monoclinic HfO2 in P21/c, La on Hf's site next to S on O's site, charge 0, spin 1/2, on the O site with 3 Hf at a mean 2.08 Å, about C1 symmetry, nucleus: O with 3 Hf at 2.09 to 2.23 Å and 1 La at 2.42 Å, 3.01 Å from the atom with the most spin by r²SCAN on HSE06 geometries (remark: this charge is never the stable one) -> quadrupole coupling eQVzz/h of ¹⁷O 0.88 MHz, net spin on the atom (in its Voronoi cell) 0.028 electrons
monoclinic zirconium oxide in P2_1/c, No. 14, pair made of Ge substituting for Zr and Ge substituting for Zr (GeZr–GeZr), charge -1, spin 1/2, about C1 symmetry, nucleus: O with 1 Ge at 1.87 Å and 2 Zr at 2.09 to 2.11 Å, 1.87 Å from the atom with the most spin by r²SCAN on HSE06 geometries (remark: this charge is never the stable one) -> quadrupole coupling eQVzz/h of ¹⁷O -2.92 MHz, net spin on the atom (in its Voronoi cell) 0.056 electrons
ordered Hf0.5Zr0.5O2 in Pc, No. 7, pair made of La substituting for Hf and Mg substituting for Hf (LaHf–MgHf), polar orthorhombic phase, Hf and Zr in alternate (001) planes, charge 0, spin 1/2, about C1 symmetry, nucleus: O with 2 Zr at 2.03 to 2.04 Å and 1 La at 2.36 Å, 2.61 Å from the atom with the most spin by r²SCAN on HSE06 geometries (remark: a lower, rearranged state exists) -> quadrupole coupling eQVzz/h of ¹⁷O 0.93 MHz, net spin on the atom (in its Voronoi cell) 0.038 electrons
alpha-Al2O3 in R-3c, interstitial Mo, charge +2, spin 1, about S6 symmetry, nucleus: O with 4 Al at 1.87 to 1.97 Å, 4.25 Å from the atom with the most spin, mean of 6 alike by r²SCAN on HSE06 geometries -> quadrupole coupling eQVzz/h of ¹⁷O 2.14 MHz, net spin on the atom (in its Voronoi cell) 0.002 electrons
β-gallia in C2/m, No. 12, pair made of Be substituting for Ga and S substituting for O (BeGa–SO), charge 0, spin 1/2, on the Ga site with 4 O at a mean 1.84 Å and the O site with 3 Ga at a mean 1.91 Å, about Cs symmetry, nucleus: O with 3 Ga at 1.84 to 1.95 Å, 2.89 Å from the atom with the most spin, mean of 2 alike by r²SCAN on HSE06 geometries (remark: this charge is never the stable one) -> quadrupole coupling eQVzz/h of ¹⁷O 5.03 MHz, net spin on the atom (in its Voronoi cell) 0.047 electrons
periclase (magnesium monoxide), pair made of B substituting for Mg and Sc substituting for Mg (BMg–ScMg), charge +1, spin 1/2, about Cs symmetry, nucleus: O with 1 B at 1.54 Å and 5 Mg at 2.10 to 2.38 Å, 1.54 Å from the atom with the most spin by r²SCAN on HSE06 geometries -> quadrupole coupling eQVzz/h of ¹⁷O -4.23 MHz, net spin on the atom (in its Voronoi cell) 0.046 electrons
zircon-type hafnium(IV) silicate, pair made of Al substituting for Si and H in an interstitial position (Al_Si–H_i), charge -1, spin 1/2, about C1 symmetry, nucleus: O with 1 Al at 1.74 Å and 2 Hf at 2.04 to 2.15 Å, 2.13 Å from the atom with the most spin by r²SCAN on HSE06 geometries (remark: this charge is never the stable one) -> quadrupole coupling eQVzz/h of ¹⁷O 1.20 MHz, net spin on the atom (in its Voronoi cell) 0.055 electrons